Computed values

Q: What does r²SCAN give for Pt₅Ag₇ (Pm)?
A: The minimum Ag–Ag interatomic distance is 2.74 angstrom and the minimum Pt–Pt interatomic distance is 2.74 angstrom.

Q: What does r²SCAN give for Cr₃Pd₇ (C2/m)?
A: The shortest Cr–Pd bond length is 2.68 angstrom.

Task: estimate the r²SCAN result for CaPt₂Si₂ (I4/mmm).
Answer: shortest Pt–Si bond length 2.41 angstrom and shortest Ca–Pt bond length 3.28 angstrom

Task: estimate the r²SCAN result for Ca₃Pt₄Ge₄ (Immm).
Answer: minimum Ge–Ge interatomic distance 2.42 angstrom, shortest Pt–Ge bond length 2.42 angstrom, shortest Ca–Ge bond length 3.18 angstrom and shortest Ca–Pt bond length 3.22 angstrom